Relaxed structures from a DFT study of these cases:
- an O vacancy with 2 N in place of 2 O beside it near the interface of amorphous ZrO2 on amorphous Al2O3
- an O vacancy near the interface of amorphous ZrO2 on amorphous Al2O3

They can include metastable forms and reference structures, such as a clean host or a free molecule. Learned potentials proposed many of the starting structures, and made any amorphous part.

A periodic cell (Al52N2O155Zr40, charge -2), relaxed in r2SCAN:
249
Lattice="11 0 0 0 11 0 0 0 23.5601" pbc="T T T"
O 0.69 4.498 0.116
Zr -0.001 6.547 0.143
Al 3.256 7.126 0.081
Zr 4.614 2.233 0.418
Zr 1.095 9.466 0.353
O 2.296 0.146 0.544
O 9.584 3.087 0.513
O 3.708 5.399 0.535
O 7.061 7.245 0.461
Zr 8.113 1.764 0.814
O 10.066 8.276 1.016
Zr 8.004 8.912 1.071
Zr 4.475 9.969 1.056
O 1.633 7.551 1.258
O 8.631 10.906 1.321
O 4.366 7.757 1.406
O 0.843 1.943 1.643
O 7.41 4.974 1.566
O 6.303 9.818 1.77
Zr 5.35 5.779 1.863
O 4.317 1.036 1.975
O 4.986 3.63 1.989
O 10.224 5.838 2.055
Zr 0.008 3.814 2.162
O 0.721 9.845 2.338
O 6.937 1.552 2.535
O 3.292 9.839 2.705
Zr 2.059 0.589 2.753
Zr 10.644 8.08 3.011
O 1.613 4.311 3.091
O 8.512 8.948 3.106
O 3.944 6.097 3.349
O 6.656 6.734 3.321
Zr 2.995 7.898 3.284
Zr 8.274 5.339 3.384
Zr 7.452 10.773 3.538
Zr 5.203 2.322 3.571
O 9.511 3.627 3.583
O 1.241 7.106 3.907
O 9.139 0.792 4.11
O 3.298 1.548 4.105
O 6.933 3.874 4.16
O 9.421 6.927 4.296
O 6.033 9.533 4.424
O 0.971 0.756 4.451
Zr 2.719 4.932 4.641
O 4.423 3.816 4.696
Zr 7.523 7.934 4.882
O 10.847 9 4.904
Zr 8.387 2.513 5.025
O 6.569 1.38 5.086
O 3.433 8.365 5.185
O 7.56 5.923 5.545
Zr 10.38 10.864 5.527
O 8.371 9.834 5.557
O 1.833 3.389 5.707
Zr 5.869 4.722 5.928
Zr 2.335 1.397 5.977
Zr 10.928 7.181 5.989
O 1.651 5.907 6.135
Zr 4.811 9.493 6.13
O 4.205 5.905 6.243
O 4.164 0.461 6.311
O 9.999 1.906 6.314
O 10.271 5.185 6.317
O 6.508 8.287 6.617
O 7.795 3.526 6.683
O 1.258 10.882 6.765
O 4.991 3.315 7.209
O 9.199 7.459 7.152
Zr 0.798 4.189 7.312
O 1.082 8.103 7.415
Zr 8.55 5.391 7.477
Zr 2.968 6.933 7.525
Zr 5.778 1.431 7.566
Zr 7.847 9.632 7.584
O 9.9 10.402 7.571
O 7.79 0.794 7.774
O 6.506 5.448 7.863
O 3.755 8.795 7.9
O 5.845 10.318 7.89
O 1.586 2.326 7.965
Zr 9.542 1.636 8.325
O 10.064 3.759 8.471
Zr 0.73 9.863 8.462
O 1.519 5.613 8.577
O 4.122 1.073 8.921
Zr 5.264 4.386 9.034
O 4.018 6.069 9.109
O 6.314 2.539 9.22
O 8.73 5.747 9.518
O 8.27 9.1 9.497
Zr 4.312 10.038 9.538
O 10.881 0.66 9.567
O 3.436 3.676 9.693
O 2.217 10.54 9.697
Zr 2.375 1.89 9.799
O 0.134 8.718 10.102
O 9.002 2.254 10.231
Zr 9.454 7.533 10.316
O 5.603 8.493 10.3
Zr 2.461 5.477 10.407
O 5.924 0.051 10.543
O 1.149 3.776 10.625
Zr 9.706 4.182 10.637
O 2.567 7.615 10.559
Zr 5.703 1.969 11.077
O 5.714 4.177 11.057
O 10.73 6.008 11.216
Zr 7.269 9.654 11.304
Zr 10.22 0.981 11.524
O 3.793 1.726 11.512
Zr 1.565 9.077 11.643
O 3.615 9.647 11.608
O 1.377 1.441 11.713
Zr 4.543 7.843 11.828
O 8.243 0.35 11.998
N 8.557 7.997 11.977
O 8.284 4.518 12.086
O 3.525 5.995 12.194
O 10.389 2.936 12.297
Al 1.126 3.244 12.335
Al 6.583 5.079 12.254
O 10.938 10.196 12.322
Al 2.796 1.165 12.901
O 6.477 2.088 12.947
Al 10.995 6.207 12.957
N 6.2 9.011 13
Al 7.196 7.409 13.079
O 1.232 7.498 13.07
O 1.216 4.882 13.201
O 2.064 10.475 13.502
Al 8.09 1.325 13.561
O 2.268 2.761 13.642
O 9.849 0.831 13.833
Al 2.708 6.427 13.767
O 4.251 0.59 13.857
Al 8.493 4.526 14.043
O 6.682 4.635 14.007
O 9.632 5.878 13.958
O 3.612 8.124 14.013
Al 0.29 10.702 14.104
Al 5.611 1.515 14.386
Al 3.574 9.996 14.45
O 8.638 2.818 14.464
O 6.992 0.413 14.714
O 4.401 5.818 14.677
Al 6.69 9.639 14.737
Al 1.612 4.038 14.893
O 6.732 7.3 14.927
Al 10.226 2.139 15.11
O 0.801 1.165 15.197
Al 4.862 7.488 15.215
Al 5.478 4.596 15.275
O 1.998 5.811 15.331
O 10.725 9.634 15.391
O 5.247 2.812 15.539
O 10.892 3.807 15.474
O 5.087 9.44 15.545
O 8.12 9.174 15.735
O 8.363 5.238 16.013
O 3.012 10.753 15.976
Al 8.146 7.303 16.103
O 2.446 3.152 16.215
Al 2.172 1.301 16.26
O 9.527 1.196 16.458
Al 10.2 5.218 16.518
O 9.904 7.125 16.458
Al 9.219 10.392 16.495
Al 0.001 8.475 16.697
O 4.237 7.319 16.876
Al 2.237 6.253 17.039
O 5.818 4.861 17.067
Al 4.301 10.287 17.19
Al 5.455 2.408 17.315
O 1.576 7.93 17.344
O 5.221 0.74 17.423
Al 7.618 4.62 17.502
O 0.659 5.511 17.518
O 7.197 2.823 17.556
Al 8.445 1.615 17.74
O 7.276 7.204 17.684
O 10.27 9.721 17.804
O 7.941 10.94 17.796
O 2.426 1.517 17.972
Al 2.502 3.359 17.997
Al 5.539 7.623 18.018
O 9.55 4.337 18.081
O 3.135 5.163 18.14
O 5.466 9.34 18.261
O 2.928 10.062 18.414
O 4.361 3.141 18.595
Al 4.863 4.959 18.636
Al 2.077 8.654 18.881
Al 6.855 10.194 18.919
O 1.103 3.531 19.126
Al 0.079 5.037 19.176
O 7.576 5.104 19.23
O 9.092 2.014 19.303
O 5.256 6.566 19.368
Al 7.96 6.94 19.437
Al 10.622 10.374 19.415
Al 2.622 0.488 19.473
O 9.69 6.815 19.645
Al 8.772 3.807 19.744
O 7.644 8.822 19.715
O 0.793 0.617 19.764
O 0.61 8.971 19.818
O 1.074 6.214 20.152
O 2.991 7.91 20.163
O 6.644 0.405 20.267
Al 0.922 2.304 20.386
O 5.299 4.412 20.448
O 2.68 1.993 20.485
Al 3.924 3.194 20.581
Al 10.956 7.528 20.583
O 9.388 10.764 20.58
Al 8.21 1.256 20.701
O 10.203 4.198 20.724
O 3.69 10.621 20.775
O 7.765 3.019 21.004
Al 2.644 6.293 20.988
Al 5.666 6.059 21.175
O 7.222 6.921 21.163
O 2.936 4.515 21.334
Al 5.228 0.263 21.443
Al 7.206 8.655 21.419
Al 3.919 8.856 21.383
O 5.013 2.2 21.589
O 5.619 9.34 21.676
Al 6.331 3.44 21.834
O 4.28 6.941 21.926
O 0.396 2.401 22.097
O 0.02 8.052 22.276
Al 9.462 10.62 22.344
O 8.412 1.018 22.466
Al 10.295 3.839 22.547
O 6.327 5.049 22.59
O 1.916 6.346 22.646
O 8.348 9.275 22.593
O 9.367 5.487 22.913
O 3.08 8.911 23.037
O 0.027 10.948 23.039
Al 2.453 4.537 23.105
O 5.085 0.326 23.22
O 2.733 2.768 23.422
Al 1.239 1.526 23.476
O 6.553 2.683 23.483
Al 7.703 5.696 23.496

A periodic cell (Al52N2O155Zr40, charge +3, net moment 1 μB), relaxed in r2SCAN:
249
Lattice="11 0 0 0 11 0 0 0 23.5601" pbc="T T T"
O 6.516 2.691 0.006
O 7.063 7.553 0.05
O 0.605 4.521 0.116
Zr 10.917 6.566 0.108
Al 3.173 7.127 0.099
Zr 4.537 2.257 0.443
Zr 1.06 9.473 0.371
O 9.524 3.151 0.526
O 2.257 0.164 0.587
O 3.579 5.401 0.587
Zr 8.095 1.807 0.835
O 10.06 8.304 1.029
Zr 8.063 9.009 1.073
Zr 4.466 9.96 1.065
O 1.58 7.532 1.298
O 4.32 7.738 1.416
O 7.336 5.272 1.46
O 8.569 10.958 1.462
O 0.763 1.927 1.645
O 6.289 9.811 1.806
Zr 5.218 5.744 1.87
O 4.321 1.074 2.02
O 4.936 3.672 2.018
Zr 10.954 3.801 2.106
O 10.15 5.876 2.075
O 0.737 9.779 2.401
Zr 2.029 0.585 2.748
O 6.962 1.629 2.655
O 3.299 9.858 2.706
O 1.584 4.29 3.038
Zr 10.605 8.013 3.014
O 8.505 8.927 3.142
Zr 2.902 7.925 3.236
Zr 8.221 5.352 3.293
O 3.879 6.141 3.408
O 6.585 6.727 3.373
O 9.425 3.602 3.504
Zr 7.383 10.766 3.482
Zr 5.16 2.386 3.597
O 1.189 6.968 3.965
O 3.28 1.57 4.118
O 9.063 0.69 4.195
O 6.881 3.903 4.159
O 9.368 6.893 4.355
O 0.939 0.714 4.454
O 6.023 9.543 4.467
Zr 2.588 4.977 4.564
O 4.347 3.905 4.733
Zr 8.348 2.481 4.936
Zr 7.446 7.896 4.86
O 10.888 8.909 4.953
O 3.353 8.423 5.12
O 6.486 1.399 5.181
Zr 10.373 10.776 5.534
O 1.759 3.374 5.622
O 7.518 5.896 5.647
O 8.411 9.662 5.693
Zr 2.336 1.387 5.928
Zr 10.954 7.078 5.933
Zr 5.777 4.749 5.991
Zr 4.749 9.436 6.097
O 1.686 5.925 6.246
O 10.005 1.825 6.3
O 10.284 5.112 6.258
O 4.135 0.428 6.363
O 4.242 5.972 6.563
O 6.459 8.224 6.634
O 7.733 3.382 6.663
O 1.322 10.79 6.713
Zr 0.818 4.082 7.241
O 4.946 3.265 7.25
O 9.28 7.326 7.35
Zr 5.874 1.404 7.368
Zr 8.514 5.193 7.396
Zr 7.833 9.49 7.608
O 9.974 10.306 7.635
O 7.828 0.627 7.787
Zr 2.93 6.852 7.801
O 0.765 7.903 7.771
O 5.846 10.3 7.835
O 1.757 2.278 7.92
O 3.576 8.797 7.913
O 6.541 5.298 8.003
Zr 9.561 1.496 8.261
O 10.064 3.611 8.344
Zr 0.923 9.928 8.435
O 1.538 5.401 8.639
O 4.358 1.068 9.064
O 6.447 2.425 9.138
Zr 5.274 4.226 9.098
Zr 10.138 7.412 9.304
O 8.975 5.67 9.387
O 4.15 6.012 9.443
O 0.056 0.651 9.494
Zr 4.444 10.001 9.456
O 8.526 8.722 9.576
Zr 2.465 1.788 9.79
O 5.792 8.417 9.775
O 2.381 10.524 9.771
O 3.37 3.646 9.899
O 9.154 2.183 10.225
O 0.186 8.898 10.171
O 2.372 7.421 10.262
Zr 9.852 4.123 10.393
O 0.909 3.63 10.613
Zr 2.264 5.344 10.566
O 6.09 10.729 10.772
Zr 5.784 1.681 10.873
O 5.939 4 11.046
O 10.9 6.12 10.996
Zr 4.649 7.308 11.104
Zr 7.274 9.083 11.136
Zr 10.293 0.788 11.423
O 3.834 9.15 11.409
O 3.912 1.561 11.48
Zr 1.734 9.002 11.586
O 1.485 1.38 11.66
O 8.424 0.2 12.087
O 8.634 4.239 12.067
O 3.428 5.968 12.229
N 6.416 7.423 12.172
Al 1.122 3.051 12.314
Al 6.945 3.956 12.445
O 0.07 10.171 12.392
O 10.476 2.533 12.645
N 7.624 7.534 12.682
Al 0.092 6.288 12.775
Al 2.912 1.165 12.888
O 6.559 2.21 12.855
O 0.893 4.71 13.04
O 1.363 7.501 13.003
O 2.258 10.468 13.401
O 2.372 2.807 13.559
Al 9.665 3.969 13.607
Al 8.203 1.05 13.662
O 9.657 5.868 13.762
O 4.353 0.651 13.88
O 6.759 4.896 13.893
Al 3.012 6.666 13.859
Al 0.498 10.585 14.1
Al 7.904 6.257 14.197
O 3.743 8.303 14.202
Al 5.646 1.691 14.338
O 9.697 0.329 14.414
O 8.728 2.651 14.379
Al 3.706 10.067 14.512
O 4.541 6.057 14.725
Al 1.635 4.053 14.786
O 6.962 0.659 14.874
O 0.844 1.134 15.107
Al 10.235 2.003 15.219
O 10.794 3.817 15.208
O 2.072 5.794 15.176
O 6.877 7.319 15.248
Al 5.574 4.797 15.261
O 5.254 3.032 15.409
Al 5.058 7.712 15.352
O 0.04 9.445 15.355
O 5.254 9.586 15.727
O 8.372 5.275 15.923
O 8.146 9.55 16.029
O 2.967 10.745 15.974
Al 9.664 10.507 16.107
O 2.321 3.144 16.174
Al 2.175 1.309 16.254
Al 6.672 10.622 16.295
Al 10.094 5.307 16.513
O 9.786 7.243 16.494
Al 8.09 7.836 16.458
O 9.674 1.261 16.721
Al 0.052 8.44 16.787
O 5.273 0.772 16.977
O 5.871 4.975 17.043
Al 2.246 6.238 16.955
O 4.281 7.494 16.962
Al 5.477 2.499 17.168
Al 4.191 10.32 17.25
O 7.214 2.861 17.411
Al 7.646 4.654 17.439
O 0.631 5.527 17.365
O 1.609 7.885 17.386
O 10.326 9.845 17.69
Al 8.403 1.646 17.818
O 7.575 0.099 17.903
O 7.22 7.445 17.915
O 2.531 1.512 17.95
Al 2.554 3.364 17.958
O 9.534 4.404 18.039
O 3.158 5.164 18.035
Al 5.463 7.774 18.208
O 5.466 9.536 18.406
O 4.423 3.155 18.459
O 2.876 10.089 18.461
Al 4.891 4.985 18.599
Al 2.051 8.652 18.917
O 1.118 3.566 19.04
Al 0.094 5.057 19.097
O 7.532 5.139 19.175
Al 6.899 10.192 19.267
Al 10.613 10.456 19.337
O 8.956 2.147 19.365
O 5.171 6.586 19.44
Al 2.582 0.53 19.519
O 9.635 6.846 19.648
Al 7.9 6.966 19.574
O 0.761 0.705 19.731
Al 8.729 3.921 19.782
O 0.539 9.014 19.768
O 1.061 6.279 20.057
O 7.553 8.784 20.054
O 2.951 7.972 20.225
O 6.609 0.51 20.448
Al 0.876 2.403 20.367
O 5.266 4.393 20.428
O 2.648 2.067 20.462
O 9.328 10.858 20.465
Al 10.91 7.566 20.558
Al 3.882 3.245 20.666
O 10.242 4.231 20.673
Al 8.169 1.394 20.791
O 3.654 10.67 20.829
Al 2.578 6.34 21.001
O 7.798 3.184 21.169
Al 5.525 6.031 21.205
O 7.18 6.747 21.266
O 2.884 4.566 21.353
Al 5.18 0.287 21.539
Al 3.864 8.898 21.453
O 4.947 2.258 21.694
Al 7.12 8.483 21.815
O 5.554 9.35 21.82
Al 6.284 3.473 21.929
O 4.195 6.96 21.98
O 0.34 2.434 22.088
Al 9.51 10.675 22.216
O 10.971 8.077 22.258
O 8.503 1.087 22.509
Al 10.214 3.863 22.517
O 1.823 6.367 22.645
O 8.399 9.414 22.632
O 6.093 5.063 22.699
O 9.294 5.525 22.869
O 0.042 10.962 23
Al 2.362 4.55 23.114
O 3.001 8.926 23.088
O 5.053 0.37 23.294
Al 7.579 5.875 23.285
O 2.656 2.782 23.432
Al 1.182 1.528 23.462

A periodic cell (Al52N2O155Zr40, charge +4, net moment 2 μB), relaxed in r2SCAN:
249
Lattice="11 0 0 0 11 0 0 0 23.5601" pbc="T T T"
Al 3.439 7.099 0.002
O 0.669 4.51 0.124
Zr 10.979 6.547 0.164
Zr 4.582 2.232 0.437
Zr 1.075 9.458 0.352
O 2.285 0.134 0.545
O 9.566 3.082 0.517
O 3.769 5.38 0.543
O 6.94 7.214 0.513
Zr 8.084 1.767 0.845
O 9.933 8.216 1.009
Zr 7.935 8.87 1.05
Zr 4.414 9.994 1.074
O 8.493 10.893 1.412
O 1.39 7.586 1.469
O 4.287 7.743 1.467
O 0.799 1.919 1.622
O 7.388 4.968 1.571
O 6.227 9.778 1.8
Zr 5.338 5.759 1.91
O 4.306 1.036 2.005
O 4.948 3.642 2.037
Zr 10.943 3.76 2.118
O 10.151 5.791 2.098
O 0.614 9.883 2.33
Zr 2.001 0.586 2.73
O 6.939 1.605 2.657
O 3.211 9.829 2.726
O 1.612 4.272 2.984
Zr 10.619 8.056 2.952
O 8.45 8.893 3.105
Zr 8.294 5.314 3.341
Zr 2.915 7.885 3.262
O 3.906 6.121 3.421
O 6.628 6.684 3.387
Zr 7.386 10.721 3.44
Zr 5.151 2.37 3.598
O 9.452 3.567 3.556
O 1.185 6.96 4.007
O 9.054 0.71 4.101
O 3.265 1.582 4.104
O 6.881 3.901 4.178
O 9.393 6.921 4.348
O 0.908 0.786 4.414
O 5.963 9.554 4.447
Zr 2.582 4.932 4.524
O 4.355 3.908 4.756
Zr 7.46 7.893 4.849
Zr 8.293 2.446 4.942
O 10.893 8.95 4.887
O 6.439 1.436 5.231
O 3.353 8.349 5.203
Zr 10.362 10.81 5.439
O 1.692 3.394 5.618
O 8.366 9.743 5.58
O 7.535 5.925 5.668
Zr 2.314 1.423 5.908
Zr 0.004 7.114 5.867
Zr 5.846 4.705 5.96
Zr 4.731 9.469 6.079
O 9.925 1.806 6.234
O 1.736 5.914 6.229
O 10.316 5.198 6.304
O 4.112 0.456 6.388
O 7.715 3.476 6.648
O 6.417 8.276 6.603
O 1.306 10.816 6.635
O 4.341 5.938 6.719
O 4.95 3.307 7.237
Zr 0.821 4.106 7.283
O 9.108 7.511 7.324
Zr 8.559 5.24 7.4
Zr 5.784 1.423 7.457
Zr 7.793 9.561 7.503
O 9.98 10.333 7.581
O 7.754 0.677 7.749
Zr 2.92 6.858 7.724
O 0.726 7.928 7.681
O 1.709 2.27 7.881
O 5.774 10.282 7.924
O 3.427 8.854 7.997
O 6.664 5.347 8.144
Zr 9.569 1.432 8.189
O 10.039 3.532 8.3
Zr 0.983 9.916 8.349
O 1.582 5.444 8.656
Zr 5.215 4.344 9.025
O 4.181 1.099 9.096
O 6.261 2.519 9.225
O 9.422 5.718 9.302
Zr 9.911 7.665 9.25
O 0.071 0.709 9.517
O 4.074 6.097 9.482
O 8.387 9.044 9.511
Zr 4.326 10.076 9.498
Zr 2.181 1.755 9.836
O 3.353 3.57 9.82
O 2.281 10.565 9.832
O 0.208 8.95 10.04
O 8.941 2.078 10.074
O 5.696 8.475 10.12
O 0.878 3.435 10.378
Zr 9.689 3.904 10.362
O 2.254 7.36 10.477
Zr 2.256 5.158 10.551
O 5.829 10.966 10.784
Zr 5.335 1.94 10.923
O 5.505 4.119 11.14
Zr 4.287 7.361 11.111
Zr 7.212 9.616 11.063
Zr 10.146 0.822 11.46
O 8.086 4.838 11.508
O 9.69 7.244 11.48
O 3.653 9.217 11.475
O 3.488 1.622 11.588
Zr 1.555 9.064 11.621
O 8.248 0.137 11.945
O 1.098 1.472 11.948
O 0.556 5.111 11.998
O 10.018 2.883 12.183
Al 0.73 3.273 12.231
Al 8.338 6.414 12.235
Al 6.747 4.013 12.324
O 3.379 5.902 12.273
O 10.873 10.084 12.332
O 6.729 2.263 12.518
N 6.879 7.595 12.49
Al 10.835 6.545 12.699
N 6.869 8.738 13.044
Al 2.549 1.347 13.079
O 1.226 7.525 13.077
O 2.04 10.468 13.385
Al 7.988 1.298 13.451
O 1.973 3.251 13.492
O 9.382 5.933 13.623
O 9.771 0.815 13.806
Al 2.813 6.596 13.834
O 6.852 4.808 13.907
Al 0.26 10.699 14.033
O 4.003 0.823 14.053
O 3.53 8.213 14.173
O 6.869 0.341 14.5
O 8.551 2.806 14.469
Al 8.576 4.553 14.481
Al 3.435 10.035 14.46
O 4.448 5.944 14.716
Al 6.778 9.513 14.893
Al 5.393 1.227 15.022
O 0.889 1.283 14.955
Al 10.182 2.145 15.018
Al 1.543 4.048 15.037
Al 5.577 4.739 15.22
O 1.942 5.791 15.21
O 10.727 3.978 15.32
Al 4.805 7.614 15.322
O 6.584 7.619 15.317
O 5.389 2.978 15.421
O 5.05 9.652 15.421
O 10.799 9.743 15.431
O 8.248 9.299 15.841
O 2.824 10.636 16.021
O 8.382 5.312 16.069
O 2.369 3.096 16.224
Al 8.138 7.49 16.231
Al 2.102 1.242 16.281
O 9.929 7.178 16.39
O 9.686 1.311 16.501
Al 9.334 10.513 16.557
Al 10.207 5.33 16.666
Al 0.04 8.54 16.712
O 5.143 0.929 16.811
Al 2.266 6.297 17.014
O 4.194 7.468 16.974
O 5.858 4.901 17.069
Al 4.28 10.328 17.13
Al 5.52 2.628 17.231
O 1.591 7.957 17.348
O 0.707 5.539 17.521
O 7.265 2.897 17.553
Al 7.632 4.719 17.609
O 7.998 0.084 17.793
Al 8.559 1.744 17.776
O 7.356 7.193 17.801
O 10.316 9.763 17.843
O 2.455 1.48 17.97
Al 2.547 3.324 18.019
Al 5.598 7.721 18.048
O 9.552 4.417 18.11
O 3.158 5.157 18.05
O 5.614 9.501 18.11
O 4.398 3.142 18.52
O 3.054 10.082 18.467
Al 4.849 5.009 18.636
Al 2.146 8.676 18.886
Al 6.993 10.245 18.943
O 1.116 3.547 19.1
Al 0.142 5.073 19.236
O 7.601 5.129 19.341
O 9.146 2.094 19.363
O 5.277 6.62 19.361
Al 2.633 0.507 19.519
Al 8.023 6.963 19.529
Al 10.667 10.393 19.467
O 9.757 6.845 19.661
O 7.682 8.851 19.74
O 0.819 0.647 19.787
Al 8.803 3.859 19.833
O 0.676 9.002 19.835
O 1.127 6.246 20.191
O 3.024 7.938 20.201
O 6.658 0.464 20.25
Al 0.92 2.342 20.391
O 5.263 4.439 20.406
O 2.694 2.058 20.454
Al 0.015 7.569 20.611
O 9.393 10.794 20.589
Al 8.237 1.295 20.739
Al 3.918 3.247 20.662
O 10.263 4.255 20.747
O 3.673 10.681 20.838
O 7.822 3.049 21.095
Al 5.701 6.064 21.148
Al 2.668 6.331 21.053
O 7.242 6.961 21.209
O 2.925 4.554 21.396
Al 7.193 8.693 21.43
Al 3.91 8.925 21.402
Al 5.245 0.297 21.465
O 5.022 2.233 21.625
O 5.617 9.388 21.656
Al 6.356 3.432 21.886
O 4.33 6.95 21.936
O 0.375 2.401 22.096
O 0.059 8.08 22.315
Al 9.451 10.618 22.35
O 8.383 0.999 22.511
Al 10.287 3.848 22.556
O 6.331 5.049 22.558
O 8.334 9.28 22.613
O 1.959 6.401 22.751
O 9.346 5.498 22.938
O 3.096 8.894 23.079
O 0.002 10.945 23.071
O 5.08 0.339 23.247
Al 2.445 4.548 23.16
O 2.709 2.768 23.439
Al 1.216 1.513 23.459
Al 7.672 5.709 23.494
O 6.532 2.699 23.55
